Calculated properties

gaseous Ge(NMe2)4, name: tetrakis(dimethylamino)germane by binary-encounter-Bethe (BEB) theory on G0W0 levels//ωB97X-D3(BJ) (remark: not checked against measurements) => electron energy E_max at peak ionization cross section 72 eV
near-interface H interstitial in the nitrided SiO2/4H-SiC(11-20) stack, 2.3 Å into the amorphous SiO2 from interface 1, bonded to 1 N at charge +1, bonded to 1 Si at charge -1 by TASK (remark: one site in one model; one charge is only metastable; its depth differs with its charge; the same calculation in HSE06 missed its lab check) => +1/0 CTL referenced to the 4H-SiC VBM 3.74 eV
CdTe, Bi_Te, in the growth that favours it most, with chemical potentials relative to the elements of 0 eV for Bi and -1.03 eV for Te by r²SCAN+rVV10 with HSE06 band edges (remark: not checked against measurements) => defect formation energy of the +1 charge state for EF at the valence band edge 0.94 eV, defect formation energy of the -1 charge state for EF at the valence band edge 1.80 eV, formation energy ΔEf with the Fermi level at the center of the bandgap 1.01 eV
initially bare 4H-SiC(11-20), after adsorbing 3.7 H per nm², reaction H(g) → H(surface), 1.07 nm² cell by rev-vdW-DF2//r²SCAN+rVV10 (remark: r2SCAN+rVV10 missed its lab check on metals) => mean ΔE_rxn from zero up to this coverage -3.64 eV
AlSb (F-43m) with Te on 3.12% of the Sb sites (5.4×10²⁰ cm⁻³), periodic array of neutral dopants, at the undoped r2SCAN+rVV10 lattice, no spin-orbit coupling by LAK on r²SCAN geometries (remark: not checked against measurements) => free-electron-to-donor ratio n/ND 1
Si, Fe_i-In_Si pair, in its lowest form at each charge by DFT-HSE06 => algebraically smallest eigenvalue of Pij, the elastic dipole tensor, in the +1 charge state with EF at the valence-band edge (positive if the crystal expands) 8.1 eV, middle of the three eigenvalues of the elastic dipole P, charge state q = +1, Fermi level pinned at the VBM, P > 0 for expansion 12.7 eV, highest principal component of the elastic dipole tensor, P_max (charge state +1, Fermi level at the valence band maximum, positive for expansion of the host) 12.9 eV
Pt at the hcp Ru Σ7 (21-30)[0001] symmetric tilt GB, substituting for Ru 2.7 Å from the boundary plane, one solute atom per 0.61 nm² by DFT-r2SCAN (remark: this method missed its lab check) => solute segregation energy, referenced to a substitutional site in bulk Ru (negative values favour segregation) -0.21 eV
HCl-assisted H2O2 oxidation of the Si–H bond in Si(SiH3)(OH)2-H in water (Si cluster model), 3 further explicit waters, etchant at 1 mol/L, its parts already together, multistep oxidation by LC-ωPBE-D3(BJ)/SMD//B3LYP-D4 (remark: this method missed its lab check; the change with temperature is unreliable) => log₁₀(k_TST/s⁻¹) per bond (80 °C, [preassociated etchant] = 1 M) -6.6
amorphous InZnO_x (In/Zn = 2/1), O atom (neighbours Zn at 1.92 Å (which has 4 O), In at 2.05 Å (5 O), In at 2.12 Å (5 O); 2.5 Å from the defect) at an O vacancy (charge +2; the missing O was bonded to 3 In and 1 Zn; nearest metals In at 2.3 Å, In at 2.5 Å, In at 2.6 Å, In at 2.8 Å and Zn at 2.9 Å), 1 eV broadening, energy scale calibrated to ZnO's measured peak by LAK with a full core hole on r²SCAN geometries (remark: such values missed their lab check; a learned potential made the glass; includes a lasting rearrangement of the glass) => O K-edge NEXAFS peak position (5th of 5) 545.5 eV
RhAl (Pm-3m, cubic), Zr_Rh by PBEsol on r²SCAN geometries (remark: not checked against measurements; may not be converged with the cell's size) => Zr impurity formation energy, referenced to bulk Zr and bulk Rh 3.19 eV
Al(N(CH3)2)I* ⟶ AlI* + N(CH3)2* over the Al termination of D023-type ZrAl3(110) by optB88-vdW//rev-vdW-DF2 (remark: this method puts whole depositions too far uphill) => ΔE_rxn (species adsorbed separately) 0.19 eV
gaseous CH2Cl2, name: dichloromethane by G0W0@ωB97X-D3(BJ)//ωB97X-D3(BJ) => binding energy of the occupied level numbered 1 from the HOMO, degenerate sets counted once 11.6 eV, binding energy of the occupied level numbered 2 from the HOMO, degenerate sets counted once 12.3 eV, binding energy of the occupied level numbered 3 from the HOMO, degenerate sets counted once 15.4 eV, binding energy of the occupied level numbered 4 from the HOMO, degenerate sets counted once 16.0 eV, binding energy of the occupied level numbered 5 from the HOMO, degenerate sets counted once 17.1 eV
shorted KNbO3-based FeCAP (P4mm phase, (001) orientation) with Ir(001) electrodes, 16 cation planes thick, ending in NbO2 below and KO above, fcc Ir strained to fit the film, abrupt single-domain model, polarized toward the top interface by r²SCAN+rVV10 (remark: not checked against measurements) => out-of-plane strain at the film centre with respect to bulk constrained to the same in-plane lattice -0.3 %, bulk-averaged out-of-plane polar cation–anion offset Δz_bulk 0.14 angstrom
GeSe2 in the amorphous state, one Kr atom by transition-state theory on r²SCAN on r²SCAN+rVV10 geometries (remark: not checked against measurements; a learned potential made the glass; uncertain by an order of magnitude or more; a real film may be far more permeable; in some cells one of the path's saddles is unconfirmed, so the barrier may be too low) => log10 permeability in mol/(m s Pa) at 25 °C (dilute-gas limit, median of 5 cells) -34.4, log10 permeability in mol/(m s Pa) at 200 °C (dilute-gas limit, median of 5 cells) -26.9, log10 permeability in mol/(m s Pa) at 400 °C (dilute-gas limit, median of 5 cells) -23.0
ScAl7N8 (Cm), Au on Al's site, an ordered alloy, on the 2a site with 4 N neighbours at a mean 1.91 Å by DFT-r2SCAN => nearest-neighbour Au–N distance, charge state +1 2.12 angstrom, off-center displacement of Au (charge state +1) 0.32 angstrom, nearest-neighbour Au–N distance, charge state -1 2.18 angstrom, off-center displacement of Au (charge state -1) 0.15 angstrom, nearest-neighbour Au–N distance, charge state -2 2.25 angstrom, off-center displacement of Au (charge state -2) 0.23 angstrom
freestanding (001)-oriented monoclinic HfO2 (P21/c) thin film with a thickness of 6 cation layers, 2×1 cell, bare, doped with 1 Ba for Hf and 1 O vacancy per 53 Å² cell, dopants in the middle layers by PBEsol on r²SCAN+rVV10 geometries (remark: not checked against measurements) => incorporation energy per Ba dopant from rocksalt BaO, with monoclinic HfO2 as by-product 2.067 eV per Ba, absolute change in vacuum-level offset upon doping 0.11 eV